HSE06 on r2SCAN geometries gives a Ga atom (neighbours O at 1.81, 1.81 and 1.88 Å; nearest metal Zn at 2.54 Å; 3.49 Å from the defect) at an O vacancy holding one H (charge 0; as H on metal; the missing O was bonded to 1 In and 2 Zn; nearest metals Zn at 1.9 Å, In at 2.4 Å, Zn at 2.9 Å, Ga at 3.1 Å and Ga at 3.4 Å) in a-InGaZnO₄ at a low density of 5.24 g/cm³ (remark: a learned potential made the glass; the structure isn't a minimum in HSE06; this form is never the stable one in HSE06) a local s spin magnetization inside the PAW sphere of 0.051 electrons, a p-orbital spin population in the atom's PAW sphere of 0.107 electrons and a d-orbital spin population in the atom's PAW sphere of 0.020 electrons.